Computed values

Task: estimate the MACE-MPA-0 (machine-learned potential) result for MgGeZnO3 [P3m1].
Answer: C11 84.01 GPa, C12 124.3 GPa, C13 38.14 GPa, C33 137.2 GPa and C44 -60.18 GPa

Q: What does r2SCAN give for Sc4Al3N7 [R-3m, rhombohedral] (R-3m-ordered, unlike-pair fraction 29%)?
A: The lattice parameter a is 3.058 angstrom, the c-axis lattice parameter is 52.30 angstrom, the crystallographic density Dx is 4.221 g/cm3 and the average nearest-neighbor distance ⟨dNN⟩ is 2.143 angstrom.